{"formula": "Si3Ge2Sn", "sg": "#156", "case": "+2% [1-100] uniaxial strain, lateral dimensions fixed", "xc": "PBE", "mean NN distance [Å]": 2.461, "minimum distance from Ge to its nearest neighbors [Å]": 2.412, "first-shell Ge bond distance (max.) [Å]": 2.593}
{"formula": "yttrium(III) nitride", "sg": "#225", "case": "keeping the ScN lattice", "xc": "PBE", "mean NN distance [Å]": 2.259, "mean Y-site bond distance (CN = 6) [Å]": 2.259}
{"formula": "TiNbO4", "sg": "I-4m2", "case": "+3.38% shear strain between [100] and [001]", "xc": "PBEsol", "mean NN distance [Å]": 1.977, "minimum distance from Ti to its nearest neighbors [Å]": 1.966, "first-shell Ti bond distance (max.) [Å]": 2.013}
{"formula": "WMo6", "sg": "#69", "case": "+2.25% biaxial strain parallel to (001), zero out-of-plane strain", "xc": "PBEsol", "mean NN distance [Å]": 2.734, "minimum distance from Mo to its nearest neighbors [Å]": 2.732, "first-shell Mo bond distance (max.) [Å]": 2.775}
{"formula": "TiGeSi", "sg": "Fdd2", "case": "+1.5% uniaxial strain along [010], other dimensions held", "xc": "PBEsol", "mean NN distance [Å]": 2.594, "minimum distance from Si to its nearest neighbors [Å]": 2.593, "first-shell Si bond distance (max.) [Å]": 2.818}
{"formula": "CdI2-type hafnium(IV) sulfide", "case": "+3.38% [1-100]/[11-20] shear strain", "xc": "PBE+D3(BJ)", "mean NN distance [Å]": 2.522, "minimum distance from Hf to its nearest neighbors [Å]": 2.522, "first-shell Hf bond distance (max.) [Å]": 2.550}
{"formula": "monostrontium ruthenate", "sg": "#74", "case": "+3% [010]/[100] shear strain", "xc": "PBEsol", "mean NN distance [Å]": 2.074, "minimum distance from Sr to its nearest neighbors [Å]": 2.458, "first-shell Sr bond distance (max.) [Å]": 2.672}
{"formula": "CoIn3", "sg": "#136", "case": "keeping the RhIn3 lattice", "xc": "LDA", "mean NN distance [Å]": 2.626, "mean Co-site bond distance (CN = 9) [Å]": 2.714}
{"formula": "carbon", "case": "free-standing 2D crystal, strained -1.6% along both in-plane axes", "xc": "r²SCAN", "mean NN distance [Å]": 1.396, "thickness between the outermost atoms [Å]": 0.000, "minimum distance from C to its nearest neighbors [Å]": 1.396, "first-shell C bond distance (max.) [Å]": 1.396}
{"formula": "MnZn", "sg": "#221", "case": "keeping the AgZn lattice", "xc": "PBE", "mean NN distance [Å]": 2.756, "mean Mn-site bond distance (CN = 8) [Å]": 2.756}
{"formula": "Pb2TiSnO6", "sg": "#123", "case": "keeping the Ba2TiSnO6 lattice", "xc": "PBE", "mean NN distance [Å]": 2.186, "mean Pb-site bond distance (CN = 12) [Å]": 2.908}
{"formula": "ordered W0.5Mo0.5O3", "sg": "#103", "case": "-1.5% biaxial strain parallel to (100), zero out-of-plane strain", "xc": "PBEsol", "mean NN distance [Å]": 1.812, "first-shell W bond distance (max.) [Å]": 1.898}
{"formula": "Sn4GeSe10", "sg": "P-3m1", "case": "+2.4% uniaxial strain along [1-100], other dimensions held", "xc": "PBE+D3(BJ)", "mean NN distance [Å]": 2.703, "minimum distance from Se to its nearest neighbors [Å]": 2.630, "first-shell Se bond distance (max.) [Å]": 2.747}
{"formula": "ordered MnS0.5Te0.5", "sg": "#187", "case": "+3.6% [11-20]/[0001] shear strain", "xc": "PBE", "mean NN distance [Å]": 2.588, "minimum distance from Te to its nearest neighbors [Å]": 2.813, "first-shell Te bond distance (max.) [Å]": 2.824}
{"formula": "Sr2Zr2O3Se3", "sg": "Pmmm", "case": "on the lattice of Sr2Zr2O3S3", "xc": "PBE", "mean NN distance [Å]": 2.417, "mean Se-site bond distance (CN = 2) [Å]": 2.504}
{"formula": "B2 NdCd", "case": "+2% biaxial strain parallel to (110), zero out-of-plane strain", "xc": "PBEsol", "mean NN distance [Å]": 3.317, "minimum distance from Cd to its nearest neighbors [Å]": 3.317, "first-shell Cd bond distance (max.) [Å]": 3.361}
{"formula": "HfCrN", "sg": "Cmmm", "case": "+2.25% shear strain between [100] and [001]", "xc": "PBE", "mean NN distance [Å]": 2.040, "minimum distance from Hf to its nearest neighbors [Å]": 2.220, "first-shell Hf bond distance (max.) [Å]": 2.224}
{"formula": "InAlO3", "sg": "Pm-3m", "case": "on the lattice of YAlO3", "xc": "PBEsol", "mean NN distance [Å]": 1.991, "mean In-site bond distance (CN = 12) [Å]": 2.600}
{"formula": "stannic sulfide", "case": "free-standing 2D crystal, uniaxially strained by +4% along a shortest lattice vector, transverse dimensions unchanged", "xc": "PBEsol", "mean NN distance [Å]": 2.554, "thickness between the outermost atoms [Å]": 2.897, "minimum distance from Sn to its nearest neighbors [Å]": 2.554, "first-shell Sn bond distance (max.) [Å]": 2.605}
{"formula": "tantalum(IV) oxide", "case": "free-standing 2D crystal", "xc": "PBEsol", "mean NN distance [Å]": 2.067, "thickness between the outermost atoms [Å]": 2.349, "length of lattice vector a [Å]": 2.946, "mean Ta-site bond distance (CN = 6) [Å]": 2.067}
{"formula": "Fe2PtNi9", "sg": "#65", "case": "+1.6% [100] uniaxial strain, lateral dimensions fixed", "xc": "PBEsol", "mean NN distance [Å]": 2.454, "minimum distance from Pt to its nearest neighbors [Å]": 2.542, "first-shell Pt bond distance (max.) [Å]": 2.555}
{"formula": "In3GaAs2Bi2", "sg": "#115", "case": "keeping the In3GaAs2Sb2 lattice", "xc": "PBE", "mean NN distance [Å]": 2.692, "mean Bi-site bond distance (CN = 4) [Å]": 2.799}
{"formula": "Hf5ZrCN5", "sg": "Cm", "case": "-2.4% uniaxial strain along [001], other dimensions held", "xc": "r²SCAN", "mean NN distance [Å]": 2.227, "minimum distance from Hf to its nearest neighbors [Å]": 2.202, "first-shell Hf bond distance (max.) [Å]": 2.308}
{"formula": "D0a MoNi3", "case": "+1.5% [010]/[001] shear strain", "xc": "PBEsol", "mean NN distance [Å]": 2.475, "minimum distance from Ni to its nearest neighbors [Å]": 2.468, "first-shell Ni bond distance (max.) [Å]": 2.566}
{"formula": "CdZnO2", "sg": "P-4m2", "case": "+1% biaxial strain in the (100) plane, other dimensions held", "xc": "PBE", "mean NN distance [Å]": 2.083, "minimum distance from Cd to its nearest neighbors [Å]": 2.235, "first-shell Cd bond distance (max.) [Å]": 2.235}
{"formula": "VTiSi2", "sg": "#47", "case": "keeping the HfTiSi2 lattice", "xc": "PBE", "mean NN distance [Å]": 2.698, "mean V-site bond distance (CN = 12) [Å]": 2.848}
{"formula": "potassium yttrium tetrafluoride", "sg": "#166", "case": "+4.5% [0001]/[1-100] shear strain", "xc": "PBE", "mean NN distance [Å]": 2.311, "minimum distance from F to its nearest neighbors [Å]": 2.158, "first-shell F bond distance (max.) [Å]": 2.500}
{"formula": "ordered Si0.5Ge2.5N4", "sg": "#6", "case": "+0.75% [010]/[001] shear strain", "xc": "PBEsol", "mean NN distance [Å]": 1.806, "minimum distance from N to its nearest neighbors [Å]": 1.739, "first-shell N bond distance (max.) [Å]": 1.872}
{"formula": "Sr2PbHfO6", "sg": "#123", "xc": "PBEsol", "remark": "doubtful", "mean NN distance [Å]": 2.230}
{"formula": "CsPbSnBr5", "sg": "#69", "case": "keeping the CsPbSnCl5 lattice", "xc": "PBE", "mean NN distance [Å]": 3.006, "average first-shell bond length around the Br site [Å]": 2.980}
{"formula": "Pb2ZnSeTe2", "sg": "#107", "case": "keeping the Pb2CdSeTe2 lattice", "xc": "r²SCAN", "mean NN distance [Å]": 2.835, "mean Zn-site bond distance (CN = 6) [Å]": 2.994}
{"formula": "Pb2HfZrO6", "sg": "P4/mmm", "case": "on the lattice of Pb2HfTiO6", "xc": "PBE", "mean NN distance [Å]": 2.193, "mean Zr-site bond distance (CN = 6) [Å]": 2.037}